| formula | symmetry | system | method | result |
|---|---|---|---|---|
| orthorhombic barium metatantalate | Pbam, orthorhombic | - | HSE | lowest optical phonon frequency at Γ (imaginary shown as negative) 49.14 cm-1 |
| tetragonal AuBO₂ | I-42d, tetragonal | - | MACE-MPA-0 (machine-learned potential) | lowest optical phonon frequency at Γ (imaginary shown as negative) 61.07 cm-1 |
| tetragonal LuScTi₄Co₆ | I4/mmm, tetragonal | - | r²SCAN | lowest optical phonon frequency at Γ (imaginary shown as negative) 95.44 cm-1 |
| orthorhombic MgCd₂Se₃ | Cmc2₁, orthorhombic | -2% biaxial strain in the (001) plane | HSE | lowest optical phonon frequency at Γ (imaginary shown as negative) 38.70 cm-1 |
| Cs2HfF6 | P-3m1 | - | r2SCAN+D3(BJ)-ATM | lowest optical phonon frequency at Γ (imaginary shown as negative) 59.52 cm-1; relative permittivity ε_r (electronic contribution, averaged over directions) 2.254; isotropically averaged refractive index n(λ → ∞) 1.501; optical birefringence (extraordinary minus ordinary) -0.024 |
| tetragonal Cs₂ZnSnTe₄ | I-42m, tetragonal | - | GGA-PBEsol | lowest optical phonon frequency at Γ (imaginary shown as negative) 38.19 cm-1 |
| orthorhombic LaCeIr₂Ga₆ | Amm2, orthorhombic | -1% biaxial strain in the (001) plane | MACE-MPA-0 (machine-learned potential) | lowest optical phonon frequency at Γ (imaginary shown as negative) 46.63 cm-1 |
| triclinic CuAgZnSiSTe₃ | P1, triclinic | +1.6% biaxial strain in the (001) plane, other dimensions held | r²SCAN | lowest optical phonon frequency at Γ (imaginary shown as negative) 46.24 cm-1 |
| tetragonal Zr₈Co₂FeNi | P422, tetragonal | - | GGA-PBEsol | lowest optical phonon frequency at Γ (imaginary shown as negative) 69.28 cm-1 |
| half-Heusler TiPtGe | F-43m, cubic | +0.8% biaxial strain in the (001) plane | GGA-PBEsol | lowest optical phonon frequency at Γ (imaginary shown as negative) 196.0 cm-1 |
| orthorhombic germanium(II) selenide | - | -1% biaxial strain in the (001) plane | r2SCAN+rVV10 | lowest optical phonon frequency at Γ (imaginary shown as negative) 35.72 cm-1 |
| rhombohedral Ba₂SrNb₂O₈ | R-3m, rhombohedral | on the lattice of Ba2SrV2O8 | r²SCAN | lowest optical phonon frequency at Γ (imaginary shown as negative) -98.66 cm-1; relative permittivity ε_r (electronic contribution, averaged over directions) 3.729; isotropically averaged refractive index n(λ → ∞) 1.931; optical birefringence (extraordinary minus ordinary) 0.044 |